{"compound": "Li₃Mn₃O₈Ti", "space_group": "P-1", "method": "r2SCAN+U", "total magnetic moment per atom [μ_B/atom]": 0.27}